Computed values

a vacuum-separated HfO2 (010) slab containing 6 cation planes and constructed from the non-centrosymmetric orthorhombic structure (space group Pca2_1) (top and bottom surfaces each with 1 adsorbed NH3 per 26 Å² cell, polar direction c) was studied in r2SCAN+rVV10 (remark: not checked against measurements; the bare film is only metastable), where its reaction energy per NH3 taken up by the bare film (negative if exothermic) equals -1.772 eV.